r2SCAN meta-GGA gives Ti3TaN4 (Pm-3m) an intrinsic resistivity at 300 K of 24.0 micro-ohm cm.

PBEsol with spin–orbit coupling gives tetradymite-type Hf2PTe2 (R-3m) an intrinsic resistivity at 300 K of 38.0 micro-ohm cm.